| compound | symmetry | functional | N(E) within ~0.4 eV of EF [states/eV per atom] |
|---|---|---|---|
| Nb₁₁V | Cmmm, orthorhombic | DFT (PBEsol) | 1.413 |